Simulation summary

## MgZnSi2O6 (C2/c), (001) surface plane, 9.9 Å film
N12 results
remark: doubtful: it includes the strain energy of another functional's geometry
γ_surf: 1.23 J/m²

## Co2AuSn4 (R-3m), (10-11) surface plane, 10.7 Å film
r2SCAN meta-GGA results
γ_surf: 0.99 J/m²

## YMoN3 (C2/c), (001) surface plane, 11.5 Å film
DFT (PBEsol) results
γ_surf: 1.47 J/m²

## Cd4S3Se (Pmn2_1), (110) surface plane, 10.9 Å film
HISS results
remark: doubtful: it includes the strain energy of another functional's geometry
γ_surf: 0.39 J/m²

## BaPdAg2In4 (R-3m), (10-10) surface plane, 4.0 Å film
BLYP results
remark: doubtful: it includes the strain energy of another functional's geometry
γ_surf: 0.40 J/m²

## Ga2STe2 (Imm2), (100) surface plane, 12.3 Å film
r2SCAN meta-GGA results
γ_surf: 0.35 J/m²

## MnIr3Al2 (P-3m1), (10-10) surface plane, 11.0 Å film
HSE06 hybrid DFT results
remark: doubtful: it includes the strain energy of another functional's geometry
γ_surf: 2.82 J/m²

## Ti3RuPd4 (P4/mmm), (110) surface plane, 9.0 Å film
BEEF-vdW results
remark: doubtful: it includes the strain energy of another functional's geometry
γ_surf: 1.69 J/m²

## Sr2Ir2CuSi3 (Amm2), (010) surface, 10.5 Å film
BEEF-vdW results
remark: doubtful: it includes the strain energy of another functional's geometry
γ_surf: 1.25 J/m²

## Mn5ZnGa2 (I4/mmm), (100) surface, 3.8 Å film
r2SCAN+SOC results
remark: doubtful: it includes the strain energy of another functional's geometry
γ_surf: 1.53 J/m²

## Ti2Cr2CN3 (R-3m), (11-20) surface, 5.9 Å film
MACE-MPA-0 (machine-learned potential) results
γ_surf: 2.27 J/m²

## Nb4WSi3 (I4/mcm), (101) surface plane, 4.5 Å film
PET-OMat-S (machine-learned potential) results
γ_surf: 2.22 J/m²

## Fe2Pd8Au (C2/m), (100) surface plane, 13.2 Å film
MACE-MPA-0 (machine-learned potential) results
γ_surf: 1.78 J/m²

## Ti4Ru5Al (P4/mmm), (101) surface plane, 6.0 Å film
DFT (PBEsol) results
γ_surf: 3.15 J/m²

## Co2PtNi2 (C2/m), (001) surface plane, 12.1 Å film
PET-OMat-S (machine-learned potential) results
γ_surf: 2.49 J/m²

## Hf2CuGe2 (C2/m), (100) surface plane, 8.9 Å film
r2SCAN+SOC results
γ_surf: 1.94 J/m²